According to r2SCAN+rVV10 shifted to the HSE06 gap, RbHgAuS2 (P2/c) has a refractive index at long wavelengths of 2.35, an electronic permittivity of 5.54, a refractive index at 589 nm of 2.52, a birefringence at long wavelengths of 0.089, a birefringence at 589 nm of 0.126 and an onset of direct absorption at 1 per μm of 2.97 eV.
According to r2SCAN+rVV10 shifted to the HSE06 gap, SnBiAgTe$_3$ (P2$_1$/m) has a refractive index at long wavelengths of 4.90, an electronic permittivity of 24.0, a refractive index at 589 nm of 4.49, a birefringence at long wavelengths of 1.019, a birefringence at 589 nm of 1.215 and an onset of direct absorption at 1 per μm of 1.15 eV.
According to r2SCAN+U shifted to the HSE06 gap, VMgAc$_2$O$_6$ (R$\bar{3}$) has a refractive index at long wavelengths of 2.13, an electronic permittivity of 4.55, a refractive index at 589 nm of 2.22, a birefringence at long wavelengths of 0.010, a birefringence at 589 nm of 0.032 and a Abbe number of 10.
According to r2SCAN shifted to the HSE06 gap, GaAm3O6 (Cmc21) has a refractive index at long wavelengths of 2.21, an electronic permittivity of 4.88, a refractive index at 589 nm of 2.38, a birefringence at long wavelengths of 0.036, a birefringence at 589 nm of 0.064 and a Abbe number of 5.7.
At the r2SCAN shifted to the HSE06 gap + SOC level, InBiNa$_2$Cl$_6$ (R3) shows a refractive index at long wavelengths of 1.97, an electronic permittivity of 3.89, a refractive index at 589 nm of 2.10, a birefringence at long wavelengths of 0.002, a birefringence at 589 nm of 0.007 and an onset of direct absorption at 1 per μm of 2.71 eV.
At the r2SCAN shifted to the HSE06 gap + SOC level, CsLuTe2 (P63/mmc) shows a refractive index at long wavelengths of 2.49, an electronic permittivity of 6.22, a refractive index at 589 nm of 2.78, a birefringence at long wavelengths of 0.095, a birefringence at 589 nm of 0.179 and an onset of direct absorption at 1 per μm of 2.64 eV.
According to r2SCAN shifted to the HSE06 gap, TaRhSr$_4$O$_8$ (Cmmm) has a refractive index at long wavelengths of 2.04, an electronic permittivity of 4.17, a refractive index at 589 nm of 2.09, a birefringence at long wavelengths of 0.007, a birefringence at 589 nm of 0.011 and a Abbe number of 30.
At the r2SCAN+rVV10 shifted to the HSE06 gap level, C16H24CdN8O8 (P-1) shows a refractive index at long wavelengths of 1.72, an electronic permittivity of 2.96, a refractive index at 589 nm of 1.77, a birefringence at long wavelengths of 0.428, a birefringence at 589 nm of 0.508 and a Abbe number of 19.
At the r2SCAN+rVV10 shifted to the HSE06 gap level, PmLa$_2$K$_3$Te$_6$ (C2/m) shows a refractive index at long wavelengths of 2.46, an electronic permittivity of 6.06, a refractive index at 589 nm of 2.76, a birefringence at long wavelengths of 0.164, a birefringence at 589 nm of 0.283 and an onset of direct absorption at 1 per μm of 2.72 eV.
At the r2SCAN+rVV10 shifted to the HSE06 gap level, PuNp$_2$Rb$_3$Se$_6$ (C2/m) shows a refractive index at long wavelengths of 2.37, an electronic permittivity of 5.61, a refractive index at 589 nm of 2.44, a birefringence at long wavelengths of 0.382, a birefringence at 589 nm of 0.512 and an onset of direct absorption at 1 per μm of 1.80 eV.
According to r2SCAN shifted to the HSE06 gap, ZrAg$_2$SrF$_8$ (Pmmm) has a refractive index at long wavelengths of 1.59, an electronic permittivity of 2.54, a refractive index at 589 nm of 1.61, a birefringence at long wavelengths of 0.013, a birefringence at 589 nm of 0.015 and a Abbe number of 59.
At the r2SCAN shifted to the HSE06 gap level, Hg$_2$MgRb$_3$F$_9$ (P$\bar{3}$m1) shows a refractive index at long wavelengths of 1.56, an electronic permittivity of 2.43, a refractive index at 589 nm of 1.58, a birefringence at long wavelengths of 0.001, a birefringence at 589 nm of 0.000 and a Abbe number of 43.